| formula | symmetry | case | functional | remark | electronic density of states near the Fermi level (within about 0.4 eV) [states/eV per atom] |
|---|---|---|---|---|---|
| KLaTa₂O₆ | No. 225 | strontium replacing potassium, 1/4 substitution | DFT-r2SCAN | - | 0.300 |
| BaAuCu | No. 187 | silver replacing gold, 1/8 substitution | SG4 | doubtful | 0.405 |